Calculations on cubic YIrGa3 in Pm-3m, #221 with r²SCAN yield a nearest-neighbour Ir–Ga distance of 2.65 Å and a nearest-neighbour Y–Ga distance of 2.94 Å.
With r2SCAN+rVV10, we obtain for trigonal TlMgTeI in P3m1, #156 a nearest-neighbour Mg–I distance of 2.75 Å, a nearest-neighbour Mg–Te distance of 2.81 Å and a nearest-neighbour Tl–I distance of 3.40 Å.
With r2SCAN+rVV10, we obtain for tetragonal BaRhBiSb in P4/nmm, #129 a nearest-neighbour Rh–Sb distance of 2.62 Å, a Bi–Bi nearest-neighbor distance of 3.20 Å and a nearest-neighbour Ba–Sb distance of 3.58 Å.
Calculations on KRh4S8 in C2/m with r²SCAN yield a nearest-neighbour Rh–S distance of 2.30 Å and a nearest-neighbour K–S distance of 3.00 Å.
Calculations on monoclinic Ag2RuO4 in C2/m, #12 with r²SCAN yield a nearest-neighbour Ru–O distance of 1.82 Å and a nearest-neighbour Ag–O distance of 2.11 Å.
Calculations on monoclinic ZnBeTe2 in Cm, #8 with r2SCAN+rVV10 yield a nearest-neighbour Be–Te distance of 2.43 Å and a nearest-neighbour Zn–Te distance of 2.59 Å.
Calculations on tetragonal Mg5Ag4Au in P4/mmm, #123 with r²SCAN yield a nearest-neighbour Mg–Au distance of 2.82 Å and a nearest-neighbour Mg–Ag distance of 2.86 Å.
Calculations on orthorhombic La4AgGeN in Cmcm, #63 with r²SCAN yield a nearest-neighbour La–N distance of 2.54 Å, a nearest-neighbour La–Ag distance of 2.89 Å and a nearest-neighbour La–Ge distance of 3.05 Å.
With r2SCAN+rVV10, we obtain for trigonal Er2CI2 in P-3m1, #164 a nearest-neighbour Er–C distance of 2.54 Å and a nearest-neighbour Er–I distance of 3.06 Å.
With r²SCAN, we obtain for rhombohedral Li4SmDy3S8 in R-3m, #166 a nearest-neighbour Li–S distance of 2.71 Å, a nearest-neighbour Dy–S distance of 2.73 Å and a nearest-neighbour Sm–S distance of 2.78 Å.
With r²SCAN, we obtain for orthorhombic Ca2PaS4 in Pbam, #55 a nearest-neighbour Pa–S distance of 2.71 Å and a nearest-neighbour Ca–S distance of 2.87 Å.
With r2SCAN+U, we obtain for CsCoCrF6 in C2/m a nearest-neighbour Cr–F distance of 1.90 Å, a nearest-neighbour Co–F distance of 2.00 Å and a nearest-neighbour Cs–F distance of 3.07 Å.